First-principles data

| crystal | space group | system | method | remark | result |
|---|---|---|---|---|---|
| half-Heusler ScNiSb | F-43m | at 2.5 GPa | PBEsol | doubtful: the gap is so narrow that the bands may be inverted | mh* (harmonic average over directions) 0.362 mₑ |
| rutile tin dioxide | P4_2/mnm | biaxially strained by +1.5% in the (001) plane | LDA | - | mh* (harmonic average over directions) 1.480 mₑ; strain energy Es 5.020 meV per atom; half-trace of the in-plane stress tensor (compression negative) 4.462 GPa |